Simulation summary

According to HSE06 on r²SCAN geometries, a Ga atom (neighbours O at 1.80, 1.86 and 1.88 Å; nearest metal Zn at 2.79 Å; 1.78 Å from the defect) with the most spin in its sphere at an O vacancy (charge +1; the missing O was bonded to 2 In and 1 Ga; nearest metals Ga at 1.8 Å, In at 2.3 Å, In at 2.6 Å, Zn at 2.7 Å and Ga at 3.1 Å) in amorphous InGaZnO4 of low density (4.75 g/cm³) (remark: not checked against measurements; a learned potential made the glass; this method's Ga and In couplings were 30 to 70% too small in two measured radicals; the isotropic part lacks core polarization; this form is never the stable one in HSE06) has a Fermi contact term of the ⁶⁹Ga nucleus of 1783 MHz, a ⁶⁹Ga hyperfine tensor principal component with the smallest absolute value of 1715 MHz, a ⁶⁹Ga HFC tensor principal value of intermediate magnitude of 1717 MHz and a ⁶⁹Ga hyperfine principal value (largest in magnitude) of 1918 MHz. At the LAK on r²SCAN geometries level, a Ga atom (neighbours O at 1.88, 1.90, 1.95 and 2.08 Å; H at 1.59 Å; nearest metal Ga at 2.94 Å; 1.59 Å from the defect) at an O vacancy holding one H (charge 0; as H on metal; the missing O was bonded to 3 Ga; nearest metals Ga at 1.7 Å, Ga at 1.9 Å, Ga at 2.1 Å, Ga at 2.8 Å and Ga at 3.1 Å) in Ga2O3 with an amorphous structure (remark: not checked against measurements; a learned potential made the glass; the isotropic part lacks core polarization; this form is never the stable one in HSE06) shows a Fermi contact term of the ⁶⁹Ga nucleus of 148 MHz, a ⁶⁹Ga hyperfine tensor principal component with the smallest absolute value of 142 MHz, a ⁶⁹Ga HFC tensor principal value of intermediate magnitude of 142 MHz and a ⁶⁹Ga hyperfine principal value (largest in magnitude) of 159 MHz.